First-principles data

Within r²SCAN, orthorhombic As3CsHgZn3 (space group Pmm2, orthorhombic) is found to have a D_calc of 6.330 g cm⁻³, a mean distance to the closest neighbouring atom of 2.717 angstrom, a lattice parameter a of 4.245 angstrom, a unit cell dimension b of 4.354 angstrom, a cell length c of 10.71 angstrom and an average distance from the Hg site to its 9 nearest neighbors of 2.930 angstrom.
Within HSE06, orthorhombic MgPb2Te4Zn (space group Pmm2, orthorhombic) is found to have a D_calc of 5.415 g cm⁻³, a mean distance to the closest neighbouring atom of 2.832 angstrom, a lattice parameter a of 4.660 angstrom, a unit cell dimension b of 9.358 angstrom, a cell length c of 7.133 angstrom and an average distance from the Pb site to its 4 nearest neighbors of 3.136 angstrom.
Within PBEsol, TbPtC2 (space group Amm2) is found to have a D_calc of 11.58 g cm⁻³, a mean distance to the closest neighbouring atom of 1.883 angstrom, a lattice parameter a of 3.593 angstrom, a unit cell dimension b of 4.692 angstrom, a cell length c of 6.431 angstrom and an average distance from the Pt site to its 4 nearest neighbors of 2.085 angstrom.
Within r²SCAN, tetragonal AgTi (space group P4/mmm, tetragonal) is found to have a D_calc of 7.710 g cm⁻³ and a mean distance to the closest neighbouring atom of 2.809 angstrom.
tetragonal Au3BiSe4 (space group I-42m, tetragonal) was studied in r²SCAN, where its D_calc equals 8.372 g cm⁻³, its mean distance to the closest neighbouring atom equals 2.593 angstrom, its lattice parameter a equals 6.075 angstrom, its cell length c equals 11.99 angstrom and its average distance from the Au site to its 4 nearest neighbors equals 2.567 angstrom.
Within rev-vdW-DF2, orthorhombic AlB3N3P (space group Imm2, orthorhombic) is found to have a D_calc of 1.826 g cm⁻³, a mean distance to the closest neighbouring atom of 1.562 angstrom, a lattice parameter a of 2.530 angstrom, a unit cell dimension b of 7.354 angstrom, a cell length c of 12.94 angstrom and an Al-site bond distance averaged over the first neighbor shell of 1.860 angstrom.
Within HSE06, Sr4CdS5 (space group I4/m) is found to have a D_calc of 3.963 g cm⁻³, a mean distance to the closest neighbouring atom of 2.877 angstrom, a lattice parameter a of 9.352 angstrom, a cell length c of 5.972 angstrom and an average distance from the Cd site to its 6 nearest neighbors of 2.881 angstrom.
Within r²SCAN, monoclinic Al2C3Zr2 (space group C2/m, monoclinic) is found to have a D_calc of 4.974 g cm⁻³, a mean distance to the closest neighbouring atom of 2.085 angstrom, a unit cell dimension b of 3.277 angstrom, a cell length c of 5.349 angstrom, a conventional-cell β of 109.2 ° and an average distance from the Zr site to its 5 nearest neighbors of 2.335 angstrom.
Within r²SCAN, orthorhombic Mo5Ti3 (space group Imm2, orthorhombic) is found to have a D_calc of 8.217 g cm⁻³, a mean distance to the closest neighbouring atom of 2.661 angstrom, a lattice parameter a of 3.155 angstrom, a unit cell dimension b of 4.503 angstrom, a cell length c of 17.73 angstrom and an average distance from the Ti site to its 14 nearest neighbors of 2.922 angstrom.
tetragonal Ga2MoW2 (space group P4/mbm, tetragonal) was studied in r²SCAN, where its D_calc equals 13.22 g cm⁻³, its mean distance to the closest neighbouring atom equals 2.527 angstrom, its lattice parameter a equals 6.691 angstrom, its cell length c equals 3.383 angstrom and its average distance from the W site to its 6 nearest neighbors equals 2.605 angstrom.
W2NbSe6 (space group Cm) was studied in r2SCAN+D3(BJ), where its D_calc equals 8.262 g cm⁻³, its mean distance to the closest neighbouring atom equals 2.538 angstrom, its lattice parameter a equals 12.94 angstrom, its unit cell dimension b equals 3.359 angstrom, its cell length c equals 10.08 angstrom and its conventional-cell β equals 120.9 °.
Within r2SCAN+rVV10, monoclinic GePtS3Se (space group Pm, monoclinic) is found to have a D_calc of 6.077 g cm⁻³, a mean distance to the closest neighbouring atom of 2.392 angstrom, a lattice parameter a of 5.654 angstrom, a unit cell dimension b of 3.523 angstrom, a cell length c of 6.076 angstrom and a conventional-cell β of 91.00 °.